First-principles data

1. Ge2HfO8Sn (Imm2): HSE06 hybrid DFT formation energy -2.09 eV per atom
2. AsIn2P (Cm): SevenNet-l3i5 (machine-learned potential) formation energy -0.24 eV per atom
3. AsCrHf (P-62m): r²SCAN+rVV10 formation energy -0.60 eV per atom
4. GaAl2N2P (P3m1): r²SCAN+D3(BJ) formation energy -0.73 eV per atom
5. Al3GeSi2Sr3Zn6 (C2): r2SCAN meta-GGA formation energy -0.38 eV per atom
6. AlC2CrTi4 (P-6m2): MACE-MPA-0 (machine-learned potential) formation energy -0.50 eV per atom
7. B4LaLuRh5 (Fmm2): WC (remark: doubtful: it includes the strain energy of another functional's geometry) formation energy -0.70 eV per atom
8. La5S4Tl (I4/m): DFT (PBEsol) formation energy -1.81 eV per atom
9. As3B4In4P2Sb3 (Fmm2): DFT-LDA (remark: doubtful: it includes the strain energy of another functional's geometry) formation energy 0.22 eV per atom
10. AlGa3P2Sb2 (R3m): DFT (PBEsol) formation energy -0.19 eV per atom
11. Cd4HgS4Se (Cm): HSE06 hybrid DFT formation energy -0.67 eV per atom
12. RhCoAl2 (Fm-3m): HSE06 hybrid DFT (remark: doubtful: it includes the strain energy of another functional's geometry) formation energy -0.88 eV per atom
13. MoO3W (R3c): TM (remark: doubtful: it includes the strain energy of another functional's geometry) formation energy -1.66 eV per atom
14. barium zincate (BaZnO2) (P3121): DFT-LDA (remark: doubtful: it includes the strain energy of another functional's geometry) formation energy -2.30 eV per atom
15. CaCoP2Rh (I-4m2): PET-OMat-S (machine-learned potential) formation energy -0.89 eV per atom
16. HfO8TiW2 (Imm2): r2SCAN meta-GGA formation energy -2.68 eV per atom